HSE06 hybrid DFT run on Pb3ZnSTe3 in Amm2 finished: heat of formation = -0.46 eV per atom
PET-OMat-S (machine-learned potential) run on Ga2Ti6P in P-62m finished: bulk modulus = 128 GPa
r2SCAN meta-GGA run on Co2CsP2 in I4/mmm, +0.8% uniaxial strain along [001] (remark: without LO-TO splitting) finished: maximum zone-center phonon frequency (no LO-TO splitting) = 391 cm-1
DFT (PBEsol) run on In4GeSb2Te in I-42m finished: heat of formation = -0.09 eV per atom